Calculated properties

* SnGe3Se2S2 (Pm), (001) in-plane biaxial strain of +1.5%: PW91 (remark: doubtful) mean electron effective mass 0.33 m_e